First-principles data

* Co5Cu3 [P-6m2], +2.4% biaxial (0001) strain at constant perpendicular cell length: AM05 density of states within about 0.2 eV of the Fermi level 0.872 states/eV per atom, spin polarisation near the Fermi level -61.75 %, largest spin moment on one atom 1.717 μB
* BaVO2S [Pmm2], +1.5% uniaxial strain along [010]: PBEsol density of states within about 0.2 eV of the Fermi level 0.437 states/eV per atom, spin polarisation near the Fermi level 77.67 %, largest spin moment on one atom 0.720 μB
* Pb3GeSn2 [P3m1]: rev-vdW-DF2 density of states within about 0.2 eV of the Fermi level 0.215 states/eV per atom
* NbPI [P-6m2], lattice fixed to that of CrPI: LDA density of states within about 0.2 eV of the Fermi level 0.900 states/eV per atom
* Li4Cd2CS2 [P4/mmm], at 1.5 GPa: PBE (remark: doubtful) density of states within about 0.2 eV of the Fermi level 0.216 states/eV per atom
* BC8 Ge, under 4 GPa: PBE density of states within about 0.2 eV of the Fermi level 0.194 states/eV per atom
* PbVS3 [Pm-3m]: r2SCAN density of states within about 0.2 eV of the Fermi level 0.592 states/eV per atom
* Mg4PbSi [R3m]: vdW-DF-cx density of states within about 0.2 eV of the Fermi level 0.335 states/eV per atom
* ordered W0.5Mo0.5N [P-3m1], +3.6% biaxial (0001) strain at constant perpendicular cell length: PBE+rVV10L density of states within about 0.2 eV of the Fermi level 0.487 states/eV per atom, mean Fermi velocity 6.645 10⁵ m/s, energy relative to the unstrained cell 60.46 meV/atom, mean in-plane stress, positive in tension 24.57 GPa
* InB3N2As2 [Pmm2]: LDA (remark: doubtful) density of states within about 0.2 eV of the Fermi level 0.026 states/eV per atom
* HfSi2CGe2 [P3m1]: PBE density of states within about 0.2 eV of the Fermi level 0.408 states/eV per atom
* NaCl-type LaAs: PBE (remark: doubtful) density of states within about 0.2 eV of the Fermi level 0.087 states/eV per atom
* C15 MgCu2, under 10 GPa: PBEsol density of states within about 0.2 eV of the Fermi level 0.407 states/eV per atom, melting point 1378 K; vs experiment: MgCu2 (Fd-3m) at ambient pressure: melting point 1070 K
* Bi [P63/mmc]: PBEsol density of states within about 0.2 eV of the Fermi level 0.666 states/eV per atom, mean Fermi velocity 11.03 10⁵ m/s, energy relative to the Pmma structure 60.76 meV/atom
* ordered MoS0.25Se0.25Te1.5, 2D form: r2SCAN+D3(BJ) density of states within about 0.2 eV of the Fermi level 0.287 states/eV per atom
* Ti2RhGa [Pmmm]: LDA density of states within about 0.2 eV of the Fermi level 1.021 states/eV per atom, mean Fermi velocity 2.846 10⁵ m/s